Simulation summary

## MgFe2P2O8 (space group P1)
WC results
remark: doubtful
computed largest energy gap near the Fermi level: 0.404 eV

## triclinic BaAgF5 (barium silver fluoride) (space group P-1, No. 2), (100) surface plane, film thickness 8.3 Å
r2SCAN+D3(BJ)-ATM results
EA: 5.66 eV

## BaAu2SnS4 (space group I222), (010) surface, 7.7 Å film
r2SCAN results
VBM depth below vacuum: 6.32 eV

## ferberite (FeWO4) (space group P2/c), (001) surface, 4.9 Å film
HSE06 results
VBM depth below vacuum: 6.54 eV

## tetragonal Rh2CuSi (rhodium copper silicide) (space group P4/mmm, No. 123), neutral Si-on-Cu antisite defect, 32-atom supercell, elemental reference states
r2SCAN results
E_f: -1.60 eV

## hexagonal PbS (lead sulfide) (space group P6_3/mmc, No. 194), (11-20) surface plane, film thickness 8.1 Å
PBEsol results
computed smallest direct gap: 1.026 eV
lab value: bulk PbS (rocksalt, Fm-3m): smallest direct gap = 0.41 eV (300 K)

## orthorhombic NiSeSi (space group Pca2_1, No. 29)
r2SCAN+rVV10 results
average volume per atom: 15.2 A^3/atom

## HfZrW4 (space group F-43m)
HSE06 results
bulk modulus: 234 GPa

## MnFe3PtNi3 (space group P4mm), (110) surface, 5.5 Å film
HSE06 results
density of electronic states g(E) within roughly 0.2 eV on either side of the Fermi level: 0.303 states/eV per atom
spin polarization ratio near the Fermi energy: -6.82 %
highest spin magnetic moment among all atomic sites: 4.313 μ_B

## TiVO4 (space group Pca21)
HSE06 results
remark: doubtful: the cells may differ in a second way, such as a distortion that only some of them made, so their differences needn't come from the stated change
unit-cell edge length a: 5.062 Å
unit-cell edge length b: 5.428 Å
cell length c: 9.076 Å

## tetragonal Hf-Pd-Ag compound HfPd2Ag(110) surface (space group P4/mmm, No. 123), film thickness 7.2 Å
r2SCAN results
computed VBM–CBM gap: 0.00 eV

## hexagonal PbTe (lead telluride) (space group P6_3/mmc, No. 194)
HISS results
computed smallest direct gap: 0.610 eV
lab value: PbTe (rocksalt, Fm-3m): smallest direct gap = 0.32 eV (300 K)